Simulation summary

crystal  space group  functional  result  measured
LaClF2  Cmcm  r2SCAN  mass density 4.70 g/cm³  -
V3Zr3Si2B  P-62m  r2SCAN  mass density 5.80 g/cm³; E_hull (compound itself excluded from the hull) 104 meV per atom; cohesion energy 5.84 eV per atom; density of states at the Fermi level 0.49 per eV per atom  -
CrVO3  R3c  r2SCAN+U  mass density 5.05 g/cm³; E_hull (compound itself excluded from the hull) 7 meV per atom  -
Fe4AlGe3  R3  r2SCAN  mass density 7.55 g/cm³; E_hull (compound itself excluded from the hull) 125 meV per atom; cohesion energy 4.22 eV per atom; density of states at the Fermi level 0.42 per eV per atom  -
Co15Mg2Lu2  P-3m1  r2SCAN  mass density 8.52 g/cm³; E_hull (compound itself excluded from the hull) 61 meV per atom; cohesion energy 4.39 eV per atom; density of states at the Fermi level 0.67 per eV per atom  -
Al3AgTe5  P1  r2SCAN  mass density 4.84 g/cm³; E_hull (compound itself excluded from the hull) 5 meV per atom; cohesion energy 3.28 eV per atom  -
Ni3Sn-type InSc3  -  r2SCAN  mass density 4.48 g/cm³; E_hull (compound itself excluded from the hull) -24 meV per atom; cohesion energy 4.00 eV per atom; density of states at the Fermi level 0.77 per eV per atom  density = 4.38 g/cm³ (hexagonal)
ZnFeMn2N  P4/mmm  r2SCAN  mass density 6.85 g/cm³; cohesion energy 3.75 eV per atom; density of states at the Fermi level 0.26 per eV per atom  -
GaCoLa2O6  P21/m  r2SCAN+U  mass density 7.33 g/cm³; E_hull (compound itself excluded from the hull) 1 meV per atom  -
Cs2SnGeBi2  P3m1  PBE  mass density 5.69 g/cm³; E_hull (compound itself excluded from the hull) 53 meV per atom; cohesion energy 2.46 eV per atom; density of states at the Fermi level 0.02 per eV per atom  -
CrBe3N4  Pmn21  r2SCAN  mass density 3.42 g/cm³; E_hull (compound itself excluded from the hull) 133 meV per atom; cohesion energy 5.10 eV per atom  -
RaTe  Fm-3m  PBE  mass density 6.12 g/cm³; cohesion energy 3.56 eV per atom  -